Calculated properties

Calculations on H solute at the 52.2° asymmetric Σ75 (3 -4 0)/(2 -11 10) boundary in RuAl (CsCl structure) (putative ground state, 3.0 solutes/nm²) with RPBE (remark: not checked against measurements; a lower structure may exist) yield an average segregation energy per impurity atom with respect to its preferred site in bulk RuAl (negative = favourable) of -0.58 eV.